* CuNi2Sc2 (#71): DFT (r2SCAN) ratio of absorption cross-section to particle volume for a small sphere suspended in water at wavelengths of 400 to 700 nm 16 μm²/μm³, ratio of absorption cross-section to particle volume for a small sphere suspended in water at wavelengths of 700 to 1350 nm 5.9 μm²/μm³
* Pt2CoTi (#139): DFT (r2SCAN) mean Bader effective charge QB of Ti 1.61 e, mean Bader effective charge QB of Co 0.28 e, mean Bader effective charge QB of Pt -0.94 e
* Y6Ni2N (P21/c): DFT (r2SCAN) worst-axis ρ0λ 34.8 ×10⁻¹⁶ Ω m²
* WScSr2O6 (#14): hybrid DFT (HSE06) max. abs. magnetic moment per W atom (within atomic spheres) 0.40 μ_B
* CrHfC (#189): DFT (r2SCAN) modulus of the chromium nuclear quadrupole coupling e²Qq/h 6.63 MHz, highest Cr NQR frequency 3.32 MHz
* TlBa3IrO6 (R-3c): DFT (r2SCAN) NN Ir–O separation 2.06 Å, NN Tl–O separation 2.38 Å, NN Ba–O separation 2.72 Å
* KBS2O8 (#130): DFT (r2SCAN) electric field gradient (EFG) Vzz at potassium nuclei -0.25 ×10²¹ V/m², EFG asymmetry parameter η at the K site 0.00, modulus of the potassium nuclear quadrupole coupling e²Qq/h 0.358 MHz, highest K NQR frequency 0.179 MHz, electric field gradient (EFG) Vzz at boron nuclei -0.151 ×10²¹ V/m², EFG asymmetry parameter η at the B site 0.00
* Bi3Se2S2 (#12): r2SCAN+rVV10 D(EF) 0.39 per eV per atom
* Cs2BaBe2F8 (R-3m): DFT (r2SCAN) volume per atom 16.6 Å^3/atom
* Zr6MnSe2 (P-62m): DFT (r2SCAN) μ0M 0.13 T, spin polarization at EF -12 %
* Hf4ZnSnC2 (P-6m2): DFT (r2SCAN) absorptive part of the interband relative permittivity at 0.5 eV 49, absorptive part of the interband relative permittivity at 0.75 eV 33, absorptive part of the interband relative permittivity at 1 eV 35, absorptive part of the interband relative permittivity at 1.25 eV 34, absorptive part of the interband relative permittivity at 1.5 eV 21, absorptive part of the interband relative permittivity at 2 eV 21
* CuBa2O3 (#71): r2SCAN shifted to the HSE06 gap calculated E_onset − Eg 0.56 eV, lowest photon energy with direct absorption coefficient α_dir ≥ 10 μm⁻¹ 3.08 eV, 589 nm absorption coefficient due to k-conserving transitions 0.00 per μm, ideal solar conversion efficiency of a 0.5 micron thick PV cell without phonon-assisted absorption 2.9 %
* CuCaBaTe3 (#63): r2SCAN+rVV10 reflectance trough wavelength 690 nm, minimum reflectance of the dip 9 %
* Ag3SbF8 (C222): r2SCAN+rVV10 calculated lowest direct energy gap with spin–orbit effects 1.53 eV
* GaPt2La (#194): DFT (r2SCAN) volume per atom 20.8 Å^3/atom
* Co3FeY2Si4 (#115): DFT (r2SCAN) NN Co–Si separation 2.24 Å, NN Fe–Si separation 2.24 Å, NN Y–Si separation 3.02 Å
* Re5Co2P12 (Pnnm): DFT (r2SCAN) mean Re Bader volume 14.4 Å³, mean Co Bader volume 9.7 Å³, mean P Bader volume 14.8 Å³
* TcLi2Na2O4 (#12): DFT (r2SCAN) n(Tc 4d) per atom summed over filled states 4.8, occupied Tc 4d band center relative to the valence band maximum -3.41 eV, n(O 2p) per atom summed over filled states 5.2, occupied O 2p band center relative to the valence band maximum -3.36 eV
* CeBaTl2F8 (#47): DFT (r2SCAN) NN Ce–F separation 2.21 Å, NN Ba–F separation 2.61 Å, NN Tl–F separation 2.67 Å
* YbRb3F6 (#14): DFT (r2SCAN) E above hull 0.0 meV/atom, crystal binding energy relative to isolated atoms 4.39 eV/atom, density ρ 4.40 g/cm3, formation energy with SOC -3.452 eV/atom
* ZrAgTlF6 (#149): DFT (r2SCAN) ΔHf -2.92 eV/atom
* LiSbSeS (#9): DFT (r2SCAN) calculated E_gap 0.26 eV
* TiHfSbAs (#164): DFT (r2SCAN) electric field gradient (EFG) Vzz at hafnium nuclei -5.61 ×10²¹ V/m², EFG asymmetry parameter η at the Hf site 0.00, modulus of the hafnium nuclear quadrupole coupling e²Qq/h 457 MHz, highest Hf NQR frequency 98.0 MHz, electric field gradient (EFG) Vzz at titanium nuclei -1.11 ×10²¹ V/m², EFG asymmetry parameter η at the Ti site 0.00
* GaAgSiSe4 (#82): hybrid DFT (HSE06) calculated E_gap 2.65 eV; vs lab value: GaAgSiSe4 (orthorhombic): band gap = 2.42 eV (100 K)